First-principles data

Compound & Space group & System & Method & Remark & Result \\
\hline
gaseous Sn(NEtMe)2 & - & name: bis(ethylmethylamido)tin & ωB97X-D3(BJ) & - & zero-point energy 6.033 eV \\
amorphous Si2N2O & - & one He atom, at one cell's lowest site, centred 2.48 Å from the nearest atom of the undisturbed glass, closest contact He to O 2.50 Å & r²SCAN on r²SCAN+rVV10 geometries & not checked against measurements; a learned potential made the glass & ΔE$_{sol}$ (free gas → dissolved state, negative if exothermic) 0.13 eV \\
gaseous SnH2(NCMe) & - & name: (acetonitrile)dihydridotin & ωB97M-V//ωB97X-D3(BJ) & - & tin 5p content of the orbital vacated by vertical electron removal 56 %; tin 5s content of the orbital vacated by vertical electron removal 22 %; hydrogen 1s content of the orbital vacated by vertical electron removal 18 %; r$_{rms}$ of the orbital vacated on vertical ionisation 1.8 Å \\
diamond-cubic Ge & - & H–C defect pair (H$_{\mathrm{i}}$–C$_{\mathrm{Ge}}$), net magnetization 1 μB (q = 0), 0 μB (q = -1), metastable geometry for q = -1 & r²SCAN + one-dimensional multiphonon theory with HSE06 coupling & from an extrapolated curve; other routes probably dominate; such values missed their lab check badly, and real capture can be far faster & σ$_p$ (direct multiphonon, 300 K, q = -1) 9.8e-15 cm² \\
isolated neutral Si–Xe diatomic system & - & lowest electronic state obtained, classical binary collision, repulsive part of the potential only, energy in the centre-of-mass frame & scalar-relativistic MP2 & not checked against measurements & transport cross-section σ$_{tr}$ at E = 100 eV 4.65 Å²; transport cross-section σ$_{tr}$ at E = 300 eV 2.62 Å²; transport cross-section σ$_{tr}$ at E = 1000 eV 1.30 Å² \\
unmodified ruthenium (0001) & - & ordered monolayer of the sulfonic acid C12H26O3S (R-SO3H → RSO3* + ½ H2, R = dodecyl), 3.97 molecules/nm², 1 per cell & rev-vdW-DF2 & not checked against measurements & energy of reaction per attached molecule starting from the unfunctionalised substrate and the gas (negative if downhill) -2.69 eV; area-normalized reaction energy with respect to the uncoated substrate and the vapor (negative values favorable) -10.7 eV/nm²; φ (uncoated substrate) 5.34 eV \\
gas-phase dissociative electron attachment e⁻ + TiCp2Cl → TiCp2 + Cl⁻ & - & - & B2GP-PLYP-D3(BJ)//ωB97X-D3(BJ) & not checked against measurements & thermochemical threshold at 0 K 0.91 eV \\
fluorinated wurtzite ZnO(10-10), with 11.9 F per nm² & - & reaction Zn* + 2 F* + 2 NMe3(g) → Zn vacancy + ZnF2(NMe3)2(g) at a top Zn atom (originally bonded to 4 F and 1 O), 1.34 nm² cell & r²SCAN+rVV10 & not checked against measurements; the surface is metastable, as it has a lower form & energy of the overall reaction per atom removed 0.54 eV \\
iron-doped HfO$_2$ in the polar Pca2_1 phase, Fe on 6.25% of cation sites with compensating V_O on 1.56% of O sites & - & cell and ions relaxed to zero stress, single Hf$_{30}$Fe$_2$O$_{63}$ SQS cell & r2SCAN & not checked against measurements & mean optical dielectric constant 4.80 \\
a-Al$_2$O$_3$ (7.2 OH/nm²) & - & reaction MoCl5 → MoCl4* + Cl* at a full inhibitor layer of 1,3-diisopropylimidazol-2-ylidene (bound by IiPr → IiPr*; 0.9 per nm²), supercell area of 1.11 nm² & rev-vdW-DF2//r²SCAN+rVV10 & not checked against measurements; a product has no bond to the surface, and might desorb; a surface atom is drawn up, over an unknown barrier; one patch of a glass that a learned potential made; the slab has a lower form & ΔE, separated reactants → adsorbed products -2.05 eV \\
additional ruthenium atom in the amorphous Ti$_{42}$C$_{17}$N$_{41}$ matrix & - & initially placed in the largest voids and relaxed, averaged over sites & RPBE on r²SCAN geometries & not checked against measurements; a learned potential made the glass & solution energy relative to bulk Ru 0.90 eV \\
electron-induced breakup of a free Ir(NO) molecule into atomic iridium, the NO⁺ cation and 2 outgoing electrons & - & - & r²SCAN-D4//ωB97X-D3(BJ) & not checked against measurements; includes a large, rough spin-orbit shift & thermochemical threshold at 0 K 12.77 eV \\
gas-phase reaction HfCp2Cl2 + cyclo[OSiH2OSiH2] → Hf(OSiH2OSiH2Cl)Cp2Cl & - & second reactant: a molecular model of a siloxane ring of two Si; surface modeled: silica & ωB97M-V//ωB97X-D3(BJ) & not checked against measurements & activation enthalpy ΔH‡ at 298 K for the singlet pathway from isolated reactants -23.8 kJ/mol \\
hexagonal B2 Ta1 & P6/mmm & interstitial H atom, H at its preferred site, with 2 B and 3 Ta in its coordination shell & r2SCAN & the real crystal is probably full of vacancies, unlike this ideal one; rough, from a coarse k-mesh & defect relaxation volume 2.9 Å^3 \\
the reaction OH* → H* + O* on Mo/Si-terminated tetragonal MoSi2(110) & - & - & RPBE//rev-vdW-DF2 & - & E$_a$ from the adsorbed reactant 0.79 eV \\
gas-phase dissociative electron attachment e⁻ + TaCpCl4 → TaCl4 + Cp⁻ & - & - & B2GP-PLYP-D3(BJ)//ωB97X-D3(BJ) & not checked against measurements & thermochemical threshold at 0 K 1.37 eV \\
a-SiO$_2$ with 4.1 OH/nm² & - & reaction O-H* + O-Sn(NMe2)3* → (O)2Sn(NMe2)2* + HNMe2 (later ligand exchange; following O-H* + Sn(NMe2)4 → O-Sn(NMe2)3* + HNMe2; the grafted Sn is bonded to one O of the surface), surface supercell of 1.45 nm² & rev-vdW-DF2//r²SCAN+rVV10 & r2SCAN+rVV10 missed its lab check on barriers; one patch of a glass that a learned potential made & activation energy E$_a$ 0.35 eV; barrier for the back reaction of the adsorbed products 0.72 eV; E$_a$,overall incl. desorption (largest energy increase from any state to a later one) 0.78 eV \\
ferroelectric t-BaTiO$_3$(001) (P4mm) between (001)-oriented platinum plates with no voltage across them & - & 16 cation planes thick, ending in TiO2 below and BaO above, fcc Pt strained to fit the film, abrupt single-domain model, polarized toward the top interface, planes counted from the interface that the polarization points away from & r²SCAN+rVV10 & not checked against measurements & N(E$_F$) in cation plane 13 0.00060 per eV per cation; N(E$_F$) in cation plane 14 0.00013 per eV per cation; N(E$_F$) in cation plane 15 0.0098 per eV per cation; N(E$_F$) in cation plane 16 0.015 per eV per cation \\
an isolated pair of neutral Ge and Pt atoms & - & lowest electronic state found, classical scattering by the repulsive part of the potential, by centre-of-mass energy & scalar-relativistic ωB97M-V & not checked against measurements & transport cross-section σ$_{tr}$ at E = 100 eV 4.65 Å²; transport cross-section σ$_{tr}$ at E = 300 eV 3.07 Å²; transport cross-section σ$_{tr}$ at E = 1000 eV 1.73 Å²; transport cross-section σ$_{tr}$ at E = 3000 eV 0.969 Å² \\
H-passivated Si(110) (one H per top Si atom) in which 7.2 H/nm² have been swapped for Br & - & reaction H(surface) + HBr(g) → Br(surface) + H2(g), cell area 1.25 nm² & rev-vdW-DF2//r²SCAN+rVV10 & r2SCAN+rVV10 missed its lab check on metals; a rebuilt layer, which a real surface needn't reach & ΔE$_r$ averaged over coverage from 0 to this value -0.71 eV; interval-averaged reaction energy (coverage from 4.8/nm² to the current coverage) -0.47 eV \\
thermal atomic layer deposition of molybdenum on the Mo(321) surface using CpMo(CO)2(η³-C3H5) followed by O$_2$ and then H$_2$ & - & doses: 10 Pa for 2 s then 100 Pa for 10 s then 100 Pa for 10 s, with 5 s purges & a mean-field microkinetic model on RPBE//rev-vdW-DF2 (worse than guessing on published processes) & this model missed its lab check; every site acts as a step edge in the model; the precursor already loosens a ligand as it lands; the model has no sink for the precursor's carbon, so any that stays limits growth; saturation is unsure, as dense layers rebuild the surface; etching; that may be false, as this functional puts deposition too far uphill; etching may be this functional's error & net per-cycle Mo growth at 400 °C -1.3 atoms/nm² \\
amorphous Ga-Zn-O with Ga:Zn = 2:1 & - & O atom (bonded to 2 Ga and 2 Zn at 1.89 to 2.07 Å), melt-quench model no. 1, without defects & r²SCAN with semicore states & such values missed their lab check; a learned potential made the glass & C_Q (e²qQ/h) of ¹⁷O 3.35 MHz \\
C on B's site beside P on N's site in free-standing monolayer h-BN & - & - & dielectric-dependent range-separated hybrid r²SCAN & - & favored charge state with the Fermi energy at the gap centre 0.00 e; upper end of the range of stable charges 1 e; lowest stable charge state -1 e \\
InP (F-43m) at a substitutional Te doping level of 7.3×10²⁰ cm⁻³ (P-site dopant fraction x = 3.7%) & - & periodically arranged neutral impurities, cell dimensions from r2SCAN+rVV10 for the undoped crystal, no spin-orbit interaction & TASK on r²SCAN geometries & not checked against measurements & penetration of the Fermi level into the rigid conduction band of the undoped host filled with as many electrons 0.762 eV; electronic density of states at E$_F$ from the undoped band structure, rigidly filled with the same number of conduction electrons 4.3e+21 per eV per cm³ \\
vacancy on an outer site of S in free-standing monolayer TiS3 & - & - & HSE06 & - & favored charge state with the Fermi energy at the gap centre 0.00 e; unique stable charge state 0.00 e \\
orthorhombic B2 Co1 Mo2 & Immm & monocrystalline, zero surface specularity, mean over crystallographic orientations & r²SCAN + a Boltzmann size-effect model & not checked against measurements; its bulk resistivity comes from a calculation that missed its lab check & ρ$_{film}$ (5 nm, 295 K) 31.8 μΩ-cm; ρ$_{film}$ (10 nm, 295 K) 26.3 μΩ-cm; ρ$_{film}$ (20 nm, 295 K) 23.5 μΩ-cm; ρ$_{film}$ (50 nm, 295 K) 22.0 μΩ-cm \\
cubic C & Fd$\bar{3}$m & Ge on C's site at the intrinsic stacking fault on (111), charge state 0, relative to its bulk site & PBEsol on rescaled r²SCAN geometries (VASP) & not checked against measurements & E$_{seg}$ (hexagonal stacking, 0.3 Å from the fault midplane) -0.486 eV; E$_{seg}$ (hexagonal stacking, 1.8 Å from the fault midplane) -0.264 eV \\
anatase TiO2 with 1 Ga for Ti and 1 P for Ti in 8 formula units & - & lowest arrangement found, stress-free, space group P1 & DD-PBE0 on r²SCAN+rVV10 geometries & not checked against measurements & calculated electronic band gap 3.75 eV \\
gaseous Mo(NtBu)Br & - & name: bromo(tert-butylimido)molybdenum & ωB97X-D3(BJ) & - & Mo–N separation 1.712 Å; Mo–Br separation 2.465 Å; angle Br-Mo-N 148 deg \\
Al$_2$O$_3$/Ge(001) interface with a nearby oxygen vacancy & - & 0.4 Å into the amorphous Al2O3 from interface 1, the upper (001) face of Ge against Al2O3, total charge 0, reaction: among the atoms of the O vacancy + H2, a step that breaks Ge-H, Ge-H and Al-O and forms Ge-H, Ge-H, Ge-O, O-Al, Al-O and Al-H & r2SCAN & one path at one site in one model; a more direct path may be much lower; only H's modes are counted, with one too many at the saddle; not checked against measurements & zero-point energy correction to the forward activation energy, with hydrogen -0.073 eV; ZPE correction to E$_a$,fwd with D in place of H -0.052 eV; change in reverse barrier height due to zero-point energy, H case -0.063 eV; change in reverse barrier height due to zero-point energy, D case -0.045 eV; ZPE(final state) − ZPE(initial state), H isotope -0.010 eV; zero-point energy contribution to ΔE of reaction, with deuterium -0.007 eV \\
gas-phase reaction BiH2(NHtBu) → BiH2(NH2) + Me2C=CH2 & - & - & ωB97M(2)//PBE0-D3(BJ) & not checked against measurements & one-step enthalpy of the transition state relative to the reactants at 298 K 259.3 kJ/mol \\
rutile GeO$_2$ & P4$_2$/mnm & Ge-site Zn, μ$_i$ = μ$_i$(pure element) for every species & rev-vdW-DF2 with HSE06 band edges & not checked against measurements & midgap formation energy 3.75 eV; preferred defect charge q with the electron chemical potential at mid-gap -2 e \\